Simulation summary

BaSeS₃ in Pnma (T = 600 K) was studied in r²SCAN+rVV10, where its κL along a equals 0.57 W/m·K, its lattice thermal conductivity κl in the b direction equals 0.73 W/m·K and its lattice thermal conductivity along [001] equals 0.70 W/m·K. CaBiO3 in R3 (at 300 K) was studied in r2SCAN, where its κL equals 3.7 W/m·K, its lattice thermal conductivity κ_pure of isotopically pure material equals 3.7 W/m·K, its κL at 100 nm grain size equals 2.4 W/m·K, its phonon thermal diffusivity equals 1.6 mm²/s, its constant-volume volumetric heat capacity ρc_v equals 2.33 MJ/(m³ K) and its heat-capacity-weighted anharmonic phonon linewidth as a percentage of frequency equals 3.5.